Relaxed structures from a DFT study of these cases:
- an O vacancy near the interface of amorphous Al2O3 on amorphous In3GaZn2O8
- an O vacancy with added H near the interface of amorphous Al2O3 on amorphous In3GaZn2O8

They can include metastable forms and reference structures, such as a clean host or a free molecule. Learned potentials proposed many of the starting structures, and made any amorphous part.

A periodic cell (Al52Ga10In30O158Zn20), relaxed in r2SCAN:
270
Lattice="11 0 0 0 11 0 0 0 26.1985" pbc="T T T"
O 0.352 10.102 0.232
O 7.566 9.495 0.28
In 8.271 3.556 0.371
O 5.471 7.152 0.398
In 2.563 3.751 0.64
Zn 6.945 0.263 0.803
Zn 3.63 0.352 0.758
O 9.199 5.23 1.009
Ga 5.729 5.309 0.991
O 6.046 3.274 1.119
In 3.459 7.473 1.113
O 1.326 7.764 1.149
In 9.43 9.142 1.096
O 3.862 5.234 1.41
In 0.081 6.068 1.41
Zn 0.06 2.422 1.634
O 9.191 2.268 1.702
O 3.294 9.693 1.739
O 3.324 2.047 1.908
Zn 1.359 9.754 1.972
O 1.051 3.981 2.267
O 5.867 0.141 2.424
O 9.468 7.508 2.408
O 0.885 0.814 2.587
O 8.876 10.535 2.601
In 5.388 2.159 2.745
O 6.511 5.738 2.695
Zn 8.45 5.747 2.734
O 3.946 7.282 3.163
Zn 4.146 5.189 3.417
Ga 10.35 0.108 3.534
Ga 2.376 1.57 3.482
Zn 8.887 2.722 3.538
O 0.587 6.523 3.603
O 0.265 9.453 3.647
In 4.276 9.473 3.588
O 7.176 1.972 3.952
O 9.435 4.511 4.016
Ga 10.205 7.739 4.125
O 4.739 3.517 4.162
O 6.152 8.947 4.21
In 7.272 10.719 4.166
O 3.529 0.363 4.306
In 0.657 4.45 4.298
Zn 2.326 7.12 4.304
O 10.035 1.499 4.641
In 6.421 6.91 4.586
O 2.684 5.285 4.824
O 1.771 2.594 4.893
O 8.543 7.14 5.006
O 2.938 8.72 5.241
Zn 1.177 9.503 5.406
In 6.281 2.886 5.622
O 8.82 10.171 5.622
O 6.849 5.003 5.668
O 10.844 8.095 5.902
O 6.33 0.503 6.012
Zn 4.304 0.516 6.07
In 8.961 4.949 6.077
In 3.066 3.913 6.262
O 0.133 4.865 6.283
O 5.149 6.932 6.274
In 9.133 1.041 6.526
Zn 1.121 1.61 6.511
O 4.482 2.4 6.621
O 8.063 2.941 6.784
In 8.876 8.392 6.859
O 1.095 10.678 6.891
Zn 0.376 6.569 7.079
In 3.863 8.244 7.138
Zn 5.838 5.459 7.309
O 10.552 2.16 7.428
O 4.288 10.303 7.645
O 9.333 6.379 7.665
O 2.091 2.791 7.778
O 1.767 7.752 7.878
O 7.137 8.745 7.966
In 6.427 10.76 8.029
O 4.119 4.72 8.066
Ga 0.883 9.46 8.23
O 8.349 0.561 8.47
In 3.96 2.496 8.72
O 10.138 9.057 8.746
In 7.725 2.751 8.892
O 6.772 4.803 8.921
O 5.903 1.666 8.989
In 0.313 2.951 9.143
O 4.357 7.99 9.222
Zn 8.602 5.544 9.268
O 9.372 3.8 9.803
In 6.51 8.081 9.842
O 1.789 9.594 9.844
Zn 2.184 7.488 9.851
In 3.925 10.078 9.873
In 4.717 5.217 10.034
O 3.225 1.052 10.07
O 10.853 1.179 10.232
In 9.162 0.077 10.334
Ga 10.08 7.987 10.297
O 6.07 10.113 10.292
O 8.424 7.145 10.413
O 1.73 3.672 10.451
O 0.44 6.83 10.618
Zn 1.461 0.344 10.728
O 4.548 3.264 10.714
O 7.87 1.682 10.988
Zn 5.876 1.77 11.03
O 3.118 6.29 11.066
O 5.928 6.48 11.148
O 9.778 9.415 11.523
Ga 2.935 2.663 11.591
In 1.368 5.25 11.884
In 9.081 3.025 11.998
O 3.716 9.47 11.965
Zn 7.73 6.431 12.191
In 4.43 7.435 12.328
O 1.996 1.232 12.367
Zn 5.665 10.32 12.473
O 10.722 4.026 12.578
O 5.146 1.171 12.707
O 7.755 4.57 12.671
O 6.196 8.491 12.776
O 2.842 4.003 12.853
O 9.986 1.285 13.164
Ga 9.961 8.739 13.266
O 8.649 7.461 13.571
O 0.696 8.276 13.633
In 2.493 9.482 13.647
Ga 0.763 1.36 13.701
O 3.363 7.515 14.031
O 1.034 5.584 14.079
Ga 5.893 1.675 14.331
O 7.674 2.422 14.301
Al 7.158 4.127 14.26
Al 0.025 4.188 14.293
O 6.809 10.765 14.29
O 5.473 3.591 14.408
Zn 3.698 4.303 14.455
In 7.129 8.657 14.606
O 1.308 10.88 14.627
In 8.697 0.671 14.685
O 9.52 9.757 14.764
O 0.887 2.772 14.87
Al 0.866 7.059 14.934
O 9.679 4.481 15.375
O 7.262 5.537 15.388
O 3.143 9.399 15.706
O 10.298 7.241 15.802
O 4.074 5.762 15.91
Al 8.954 6.046 15.933
Al 3.683 7.644 15.864
O 5.676 7.657 15.898
O 5.437 1.505 16.185
O 3.055 3.534 16.337
O 1.976 6.933 16.263
Al 9.866 8.908 16.309
Al 1.895 10.508 16.311
Al 5.77 5.844 16.436
O 8.149 8.384 16.573
Al 1.317 2.651 16.655
O 8.064 0.363 16.776
Al 2.453 5.256 16.765
O 2.131 1.133 16.908
O 10.493 2.097 17.033
Al 4.607 2.893 17.007
O 0.349 9.698 16.974
O 0.772 4.398 17.061
Al 6.323 0.363 17.245
Al 9.936 3.886 17.216
O 5.764 4.209 17.314
O 5.572 9.783 17.284
O 8.198 3.044 17.549
Al 6.586 8.256 17.46
O 8.952 5.391 17.606
Al 8.955 1.511 17.732
O 3.938 7.754 17.886
O 6.637 6.44 17.975
Al 7.369 4.504 18.077
O 2.661 10.248 18.198
Al 4.176 9.419 18.335
O 4.2 2.092 18.508
O 2.632 5.382 18.523
Al 0.928 9.646 18.713
Al 2.585 1.14 18.755
O 1.544 2.671 18.788
O 6.279 0.533 19.015
O 10.283 3.624 19.144
Al 1.167 4.467 19.12
Al 2.853 7.026 19.083
O 6.89 8.601 19.204
O 9.443 0.991 19.327
O 1.439 8.053 19.277
O 10.229 9.168 19.308
O 0.892 0.304 19.508
Al 10.987 1.983 19.484
O 0.106 5.856 19.482
Al 7.261 6.901 19.681
O 7.596 4.714 19.842
Al 9.49 5.11 19.934
Al 5.07 1.55 19.989
Al 10.706 7.516 19.955
O 8.958 6.877 20.077
O 4.559 9.487 20.083
Al 9.469 10.457 20.215
Al 6.344 10.016 20.256
O 3.357 0.902 20.465
O 3.568 6.802 20.696
O 5.939 2.875 20.946
O 1.855 4.374 20.937
O 6.058 6.379 20.884
O 7.962 10.293 21.007
O 0.461 1.985 21.243
Al 6.283 4.632 21.237
Al 0.962 0.273 21.407
O 5.651 0.427 21.385
O 2.01 9.867 21.517
Al 3.773 10.399 21.477
O 9.885 4.691 21.634
Al 2.969 5.511 21.712
O 0.146 7.499 21.677
Al 4.983 7.547 21.734
O 10.391 10.53 21.706
O 6.218 8.828 21.97
Al 1.371 3.15 22.105
Al 6.553 1.738 22.256
O 4.375 4.587 22.286
Al 1.697 8.227 22.393
Al 0.127 5.821 22.538
O 3.608 8.498 22.591
Al 7.602 9.651 22.607
O 8.202 2.337 22.691
O 7.228 4.87 22.801
O 1.915 6.384 22.834
O 2.736 2.421 23.012
Al 8.867 4.132 22.977
O 3.999 10.971 23.277
O 0.988 0.459 23.424
O 0.664 4.108 23.359
O 9.007 8.966 23.446
Al 10.48 10.084 23.399
Al 4.142 3.353 23.499
O 7.104 0.132 23.582
O 5.135 6.776 23.558
O 5.59 2.341 23.678
O 9.823 5.94 23.776
Al 2.633 0.855 23.855
O 0.752 8.877 23.876
Al 6.528 5.849 24.113
Al 8.51 1.481 24.241
Al 4.13 8.096 24.215
Al 5.439 10.932 24.316
Al 9.24 7.443 24.395
O 9.837 0.358 24.592
O 9.361 3.412 24.618
O 7.529 7.172 24.801
O 5.384 9.224 24.838
Al 0.082 3.884 24.98
O 3.997 3.4 25.284
O 2.811 8.054 25.346
Al 0.531 0.634 25.372
O 2.353 0.597 25.539
O 6.457 4.682 25.457
O 7.46 1.836 25.642
Al 5.693 2.646 25.571
Al 0.999 8.447 25.624
O 5.202 0.824 25.848
O 10.241 7.81 25.799
Al 6.544 8.278 25.794
O 0.504 2.366 25.875
O 1.011 4.998 25.987
